Crystal; Symmetry; Theory; Result
GaAl₂TiO₆; R3; GGA-PBEsol; "ρ 4.731 g/cm^3; mean NN distance 1.904 Å; lattice constant a 4.937 Å; length of lattice vector c 13.35 Å; mean separation ⟨d⟩ between aluminum and its 6 closest neighbors 1.935 Å; mean separation ⟨d⟩ between gallium and its 6 closest neighbors 2.015 Å"
Al₃Pt₂Pd₂Ge; P1; GGA-PBEsol; "ρ 10.82 g/cm^3; mean NN distance 2.581 Å; lattice constant a 4.874 Å; lattice parameter b 4.876 Å; length of lattice vector c 4.888 Å; mean separation ⟨d⟩ between palladium and its 7 closest neighbors 2.613 Å"
ordered Sc₀.₇₅In₀.₂₅N; Pm-3m; GGA-PBE; "ρ 5.313 g/cm^3; mean NN distance 2.286 Å; lattice constant a 4.572 Å; mean separation ⟨d⟩ between scandium and its 6 closest neighbors 2.286 Å; mean separation ⟨d⟩ between indium and its 6 closest neighbors 2.286 Å"
Cd3HgZnTe5; P1; GGA-PBEsol; "ρ 6.261 g/cm^3; mean NN distance 2.739 Å; lattice constant a 7.848 Å; lattice parameter b 9.054 Å; length of lattice vector c 10.15 Å; mean separation ⟨d⟩ between cadmium and its 4 closest neighbors 2.806 Å"
MoS3; P4/ncc; r2SCAN+D3(BJ); "ρ 3.389 g/cm^3; mean NN distance 2.144 Å; lattice constant a 5.773 Å; length of lattice vector c 11.30 Å; mean separation ⟨d⟩ between molybdenum and its 5 closest neighbors 2.292 Å"
ZrHfCu; C2/m; GGA-PBEsol; "ρ 9.987 g/cm^3; mean NN distance 2.624 Å; lattice constant a 10.35 Å; lattice parameter b 3.197 Å; length of lattice vector c 8.015 Å; β (conventional cell) 123.3 deg"
ZnMgGeO₄; Imma; GGA-PBEsol; "ρ 5.071 g/cm^3; mean NN distance 1.937 Å; lattice constant a 5.876 Å; lattice parameter b 5.894 Å; length of lattice vector c 8.560 Å; mean separation ⟨d⟩ between magnesium and its 4 closest neighbors 1.988 Å"
Sn₃CSi₁₂; P3m1; GGA-PBE; "ρ 3.450 g/cm^3; mean NN distance 2.272 Å; lattice constant a 7.828 Å; length of lattice vector c 6.396 Å; mean separation ⟨d⟩ between tin and its 4 closest neighbors 2.576 Å; mean separation ⟨d⟩ between carbon and its 4 closest neighbors 1.995 Å"
GaCr₂Nb; Ama2; GGA-PBEsol; "ρ 8.250 g/cm^3; mean NN distance 2.421 Å; lattice constant a 4.760 Å; lattice parameter b 6.696 Å; length of lattice vector c 6.735 Å; mean separation ⟨d⟩ between chromium and its 14 closest neighbors 2.759 Å"
VTiTa₂Si₈; Cm; GGA-PBEsol; "ρ 6.741 g/cm^3; mean NN distance 2.478 Å; lattice constant a 15.29 Å; lattice parameter b 3.502 Å; length of lattice vector c 7.125 Å; β (conventional cell) 117.7 deg"
TiMo5Co4Si6; Amm2; GGA-PBE; "ρ 7.337 g/cm^3; mean NN distance 2.337 Å; lattice constant a 12.11 Å; lattice parameter b 3.555 Å; length of lattice vector c 9.796 Å; mean separation ⟨d⟩ between titanium and its 15 closest neighbors 2.899 Å"
ordered PbSi₁.₂₅Ge₀.₇₅; P3m1; GGA-PBE; "ρ 5.871 g/cm^3; mean NN distance 2.535 Å; lattice constant a 4.264 Å; length of lattice vector c 21.33 Å; mean separation ⟨d⟩ between germanium and its 4 closest neighbors 2.567 Å; mean separation ⟨d⟩ between silicon and its 4 closest neighbors 2.602 Å"
Zn₃CdMg₂O₆; R3; GGA-PBEsol; "ρ 5.043 g/cm^3; mean NN distance 1.982 Å; lattice constant a 5.737 Å; length of lattice vector c 15.71 Å; mean separation ⟨d⟩ between magnesium and its 4 closest neighbors 1.961 Å; mean separation ⟨d⟩ between cadmium and its 4 closest neighbors 2.167 Å"
ordered Al₁.₅In₀.₅O₃; R3; GGA-PBE; "ρ 4.976 g/cm^3; mean NN distance 1.912 Å; lattice constant a 5.005 Å; length of lattice vector c 13.46 Å; mean separation ⟨d⟩ between indium and its 6 closest neighbors 2.194 Å; mean separation ⟨d⟩ between aluminum and its 6 closest neighbors 1.953 Å"
W2MoSi5Ge; P1; GGA-PBE; "ρ 8.983 g/cm^3; mean NN distance 2.572 Å; lattice constant a 4.650 Å; lattice parameter b 4.654 Å; length of lattice vector c 6.666 Å; mean separation ⟨d⟩ between silicon and its 10 closest neighbors 2.648 Å"
Mg3ZnO4; Pm-3m; GGA-PBE; "ρ 4.298 g/cm^3; mean NN distance 2.138 Å; lattice constant a 4.275 Å; mean separation ⟨d⟩ between magnesium and its 6 closest neighbors 2.138 Å; mean separation ⟨d⟩ between zinc and its 6 closest neighbors 2.138 Å"
Sn₂Nb₂ZrTa₃; Pmm2; GGA-PBEsol; "ρ 11.76 g/cm^3; mean NN distance 2.687 Å; lattice constant a 5.266 Å; lattice parameter b 5.372 Å; length of lattice vector c 5.278 Å; mean separation ⟨d⟩ between niobium and its 14 closest neighbors 3.088 Å"
SnCsIBr₂ perovskite; P4/mmm; r²SCAN; "ρ 4.179 g/cm^3; mean NN distance 3.206 Å; lattice constant a 5.846 Å; length of lattice vector c 6.258 Å; mean separation ⟨d⟩ between iodine and its 2 closest neighbors 3.129 Å; mean separation ⟨d⟩ between bromine and its 2 closest neighbors 2.923 Å"
Pb₃SnSe₂Te₂; I4/mmm; DFT-LDA; "ρ 8.155 g/cm^3; mean NN distance 3.064 Å; lattice constant a 6.169 Å; length of lattice vector c 12.34 Å; mean separation ⟨d⟩ between lead and its 6 closest neighbors 3.091 Å; mean separation ⟨d⟩ between tin and its 6 closest neighbors 3.066 Å"
GaAl₅In₂O₁₂; P1; GGA-PBE; "ρ 4.687 g/cm^3; mean NN distance 1.836 Å; lattice constant a 6.186 Å; lattice parameter b 6.444 Å; length of lattice vector c 6.639 Å; mean separation ⟨d⟩ between gallium and its 4 closest neighbors 2.015 Å"
In₃NAsSb; Cm; r²SCAN; "ρ 6.054 g/cm^3; mean NN distance 2.397 Å; lattice constant a 18.05 Å; lattice parameter b 4.097 Å; length of lattice vector c 8.439 Å; β (conventional cell) 102.6 deg"
NbTaLi₂O₆; R3; GGA-PBEsol; "ρ 6.062 g/cm^3; mean NN distance 1.931 Å; lattice constant a 5.138 Å; length of lattice vector c 13.79 Å; mean separation ⟨d⟩ between tantalum and its 6 closest neighbors 1.994 Å; mean separation ⟨d⟩ between niobium and its 6 closest neighbors 1.992 Å"
Sn₂PbBaO₆; Pmm2; GGA-PBE; "ρ 7.826 g/cm^3; mean NN distance 2.200 Å; lattice constant a 4.163 Å; lattice parameter b 8.304 Å; length of lattice vector c 4.161 Å; mean separation ⟨d⟩ between tin and its 5 closest neighbors 2.077 Å"
SnGeSi6O16; C2/m; GGA-PBE; "ρ 4.853 g/cm^3; mean NN distance 1.813 Å; lattice constant a 8.638 Å; lattice parameter b 5.589 Å; length of lattice vector c 9.704 Å; β (conventional cell) 115.9 deg"
Ru₃Fe; Pm-3m; GGA-PBEsol; "ρ 11.77 g/cm^3; mean NN distance 2.617 Å; lattice constant a 3.700 Å; mean separation ⟨d⟩ between ruthenium and its 12 closest neighbors 2.617 Å; mean separation ⟨d⟩ between iron and its 12 closest neighbors 2.617 Å"
VCu₃Se₃S; R3m; GGA-PBEsol; "ρ 5.190 g/cm^3; mean NN distance 2.275 Å; lattice constant a 7.654 Å; length of lattice vector c 9.658 Å; mean separation ⟨d⟩ between selenium and its 4 closest neighbors 2.375 Å; mean separation ⟨d⟩ between sulfur and its 4 closest neighbors 2.238 Å"
CuAgI2; P-4m2; GGA-PBEsol; "ρ 5.952 g/cm^3; mean NN distance 2.637 Å; mean separation ⟨d⟩ between copper and its 4 closest neighbors 2.588 Å; mean separation ⟨d⟩ between silver and its 4 closest neighbors 2.781 Å"
ZrGe2O6; C222; GGA-PBEsol; "ρ 3.170 g/cm^3; mean NN distance 1.764 Å; lattice constant a 5.452 Å; lattice parameter b 10.23 Å; length of lattice vector c 6.243 Å; mean separation ⟨d⟩ between germanium and its 4 closest neighbors 1.744 Å"
SrBaF₂Cl₂; Imma; GGA-PBE; "ρ 4.146 g/cm^3; mean NN distance 2.768 Å; lattice constant a 6.081 Å; lattice parameter b 6.123 Å; length of lattice vector c 14.37 Å; mean separation ⟨d⟩ between strontium and its 4 closest neighbors 2.518 Å"
ordered Si₀.₈₇₅Ge₀.₁₂₅; P-43m; GGA-PBE; "ρ 2.688 g/cm^3; mean NN distance 2.377 Å; lattice constant a 5.499 Å; mean separation ⟨d⟩ between silicon and its 4 closest neighbors 2.377 Å; mean separation ⟨d⟩ between germanium and its 4 closest neighbors 2.409 Å"
YInScAlN4; Cm; GGA-PBE; "ρ 4.663 g/cm^3; mean NN distance 2.029 Å; lattice constant a 12.53 Å; lattice parameter b 3.507 Å; length of lattice vector c 6.098 Å; β (conventional cell) 118.1 deg"
GaAl₃PSb₃; Amm2; GGA-PBEsol; "ρ 4.227 g/cm^3; mean NN distance 2.526 Å; lattice constant a 4.237 Å; lattice parameter b 8.476 Å; length of lattice vector c 11.97 Å; mean separation ⟨d⟩ between gallium and its 4 closest neighbors 2.590 Å"